* substrate-free ultrathin film of anatase-type TiO2 (parent space group I41/amd, (101) orientation, 6 cation layers), 2×1 in-plane supercell, bare slab, 1 Be replacing Ti plus 1 O vacancy in a 39 Å² cell, dopants in the topmost cation layer: LDA on r2SCAN+rVV10 geometries (remark: the same calculation in r2SCAN+rVV10 missed its lab check) Be segregation energy relative to the film center, negative when favorable -0.960 eV per Be